Task: estimate the HSE result for lithium hexafluorotitanate (P-31m, no. 162).
Answer: calculated smallest direct gap 6.963 eV

Q: What does GGA-PBEsol give for Sc2Ca3O6 (I4/mmm, no. 139) (lattice fixed to that of Ca3Al2O6)?
A: The calculated smallest direct gap is 2.965 eV.

Q: What does rVV10 give for pyrophyllite dehydroxylate (Al2Si4O11) (biaxially strained by +0.75% in the (001) plane)?
A: The calculated smallest direct gap is 3.868 eV.

Q: What does AM05 give for thortveitite-type Sc2Ge2O7 (C2/m) (-3% biaxial strain in the (100) plane)?
A: The calculated smallest direct gap is 4.501 eV.

Q: What does HISS+SOC give for Al5N2PAs2 (Cm)?
A: The calculated smallest direct gap is 1.732 eV and the direction-averaged hole mass m_h (harmonic mean) is 0.431 mₑ.

Task: estimate the r²SCAN+rVV10 result for 4H-SnS2 (P63mc) (+2% biaxial strain in the (0001) plane).
Answer: calculated smallest direct gap 1.774 eV
Experimentally, unstrained SnS2 (CdI2 type, P-3m1) has a smallest direct gap of 2.88 eV (single crystal, forbidden direct transitions, optical absorption).

Q: What does DD-RSH-CAM give for MgCd2ZnSe4 (Pm) (at 2 GPa)?
A: The calculated smallest direct gap is 2.726 eV.

Q: What does HSE give for NiCaS2 (Cmcm, no. 63) (remark: doubtful)?
A: The calculated smallest direct gap is 1.242 eV.

Q: What does r²SCAN+D3(BJ)-ATM give for Ga2AgNaS2Te2 (C2, no. 5) (lattice fixed to that of NaAgAl2S2Te2)?
A: The calculated smallest direct gap is 1.841 eV.

Task: estimate the GW (G₀W₀@HSE06) result for LiKS (P-6m2, no. 187).
Answer: calculated smallest direct gap 4.807 eV

Q: What does evGW0@PBEsol give for GeSiC2 (P-4m2) (at 4 GPa)?
A: The calculated smallest direct gap is 2.688 eV.

Task: estimate the TASK result for Bi2MgTe4 (R-3m, no. 166) (strained +3.6% in shear between [0001] and [1-100]).
Answer: calculated smallest direct gap 1.508 eV